Computed values

* aqueous conversion of [Sr(C4H4O6)(H2O)6] (dodecahedral, singlet, ligand bound by 2 carboxyl O, protonated at alcohol O ×2) to [Sr(C4H4O6)(H2O)6] (square antiprismatic, singlet, ligand bound by 2 carboxyl O, protonated at alcohol O ×2), ligand, in any protonation state: L-tartrate: ωB97M-V/SMD//B3LYP-D4 with 12 explicit outer waters and a learned potential's vibrations (remark: not checked against measurements; unsure by about 10 kJ/mol) standard Gibbs energy change at 25 °C 2.0 kJ/mol
* the Σ25 (710)[001] symmetric tilt grain boundary in β-Sn: DFT-r2SCAN (remark: not checked against measurements; r2SCAN puts another bulk phase lower; a lower structure may exist; the cut leaves faces that lie above the crystal's plain ones; may depend on the cell's size; the boundary is a wide layer) work of separation 0.73 J/m²
* the gas-phase dissociative ionization e⁻ + Si(CH2SiMe3)(OMe)3 → Si(OMe)3⁺ + CH2SiMe3 + 2 e⁻: PBE0-D3(BJ)//ωB97X-D3(BJ) (remark: not checked against measurements) thermochemical threshold energy at 0 K 10.23 eV
* reaction ZrI3* → ZrI2* + I* on Si-terminated ZrSi2(021) (axes c < a < b): harmonic transition-state theory on RPBE//rev-vdW-DF2 log10 of the forward rate constant in s⁻¹ (200 °C) 7.6, log10 of the forward rate constant in s⁻¹ (300 °C) 8.4, log10 of the forward rate constant in s⁻¹ (400 °C) 9.0, log10 of the backward rate constant in s⁻¹ (300 °C, per site at unit coverages) 6.4
* amorphous In-Ga-Zn oxide (In:Ga:Zn = 1:3:6), O atom (bonded to 2 Ga and 1 Zn at 1.79 to 2.12 Å), defect-free, quenched sample 3: LAK on r²SCAN geometries (remark: such values missed their lab check; a learned potential made the glass) quadrupole coupling C_Q of ¹⁷O -4.47 MHz
* gas-phase dissociative electron attachment e⁻ + W(NtBu)(NMe2) → W(NMe2)⁻ + NtBu: r²SCAN-D4//ωB97X-D3(BJ) (remark: not checked against measurements; a ground state's spin is unsure) thermochemical threshold energy at 0 K 5.02 eV
* monoclinic (P21/c) HfO2 with Sc on 6.25% of the cation sites and Ta on 6.25% of the cation sites, stress-free, one quasi-random Hf28Sc2Ta2O64 cell: r²SCAN+rVV10 (remark: not checked against measurements) Hill bulk modulus 190 GPa, Hill shear modulus 103 GPa
* amorphous-phase InGaZnO4, O atom (bonded to 1 In and 2 Ga at 1.81 to 2.09 Å), pristine, quenched model 5: LAK on r²SCAN geometries (remark: such values missed their lab check; a learned potential made the glass) quadrupole coupling C_Q of ¹⁷O 5.04 MHz